First-principles data

MgIn$_3$Bi$_2$ (I4$_1$/amd, No. 141); r2SCAN+rVV10; imaginary part of the dielectric constant due to interband transitions at 3 eV: 14; imaginary part of the dielectric constant due to interband transitions at 5 eV: 3.5
Ca$_{11}$AlSb$_9$ (Iba2, No. 45); r2SCAN+rVV10; principal EFG component V$_{zz}$ at the Al site: -1.08 ×10²¹ V/m²; EFG asymmetry (Al): 0.97; magnitude of C$_Q$(Al): 3.84 MHz; highest Al NQR frequency: 1.02 MHz
Nd$_2$Co$_2$Al (Immm, No. 71); DFT (r2SCAN); M$_{tot}$ (excl. 4f): 2.35 μB per formula unit; magnetization excluding 4f moments: 0.27 T; percent spin polarization at the Fermi level excluding 4f moments: -9
La$_3$Pt$_5$Zn$_6$ (Pmmn, No. 59); DFT (r2SCAN); minimum platinum–zinc bond distance d$_{min}$: 2.59 Å; minimum lanthanum–platinum bond distance d$_{min}$: 3.05 Å
Cs2MnSnS4 (Fddd); r2SCAN+rVV10; Cs 5p electron count per atom (filled states): 6.0; normalized first moment of the occupied Cs 5p projected density of states about the VBM: -8.06 eV; Mn 3d electron count per atom (filled states): 5.3; normalized first moment of the occupied Mn 3d projected density of states about the VBM: -2.21 eV; Sn 5s electron count per atom (filled states): 1.2; normalized first moment of the occupied Sn 5s projected density of states about the VBM: -8.52 eV
distrontium diphosphate (C2/m, No. 12); r2SCAN shifted to the HSE06 gap; static index of refraction (electronic only): 1.59; clamped-ion dielectric permittivity ε(∞): 2.53; real part of the complex refractive index at 589 nm: 1.60; optical anisotropy Δn in the long-wavelength limit: 0.022; optical birefringence at 589 nm: 0.023; Abbe number: 78
Na2CaCeBr8 (P2/m); r2SCAN+rVV10; energy above hull (E$_{hull}$): 38 meV/atom; atomization energy per atom: 3.59 eV/atom; theoretical density: 3.72 g/cc
Ca2CrNi3P4 (P-4m2); DFT (r2SCAN); principal EFG component V$_{zz}$ at the Ca site: 0.45 ×10²¹ V/m²; EFG asymmetry (Ca): 0.28; magnitude of C$_Q$(Ca): 0.448 MHz; highest Ca NQR frequency: 0.095 MHz; principal EFG component V$_{zz}$ at the Cr site: -1.36 ×10²¹ V/m²; EFG asymmetry (Cr): 0.00